Calculated properties

r2SCAN gives LiCrO2 (Fd-3m) a spin-induced phonon frequency shift at the Gamma point of 72 cm-1 and a wavenumber of the softest optical mode at Γ across the two spin configurations of 214 cm-1.

r2SCAN gives gamma-MnO2 (C2/m) a spin-induced phonon frequency shift at the Gamma point of 52 cm-1 and a wavenumber of the softest optical mode at Γ across the two spin configurations of 105 cm-1.